DFT results

Formula & Case & Theory & Remark & XPS chemical shift of Ti 2p3/2 from the substrate component [eV] & Initial-state contribution to the Ti 2p3/2 core-level shift relative to the substrate peak [eV] & Ti 2p3/2 core-level shift from the substrate line (final-state part only) [eV] \\
\hline
bare, unpassivated (001) surface of the C54 polymorph of TiSi$_2$ & surface Ti atom (bonded to 8 Si, and to F of the adsorbate; level with the adsorbate-free surface's top heavy atom) beside intact adsorbed CF3, at a coverage of 0.64/nm² & r2SCAN ΔSCF on r2SCAN+rVV10 geometries & its lab check passed, but had no case like this; the thin slab distorts; the surface is metastable, as it has a lower form & 0.60 & 0.96 & -0.36 \\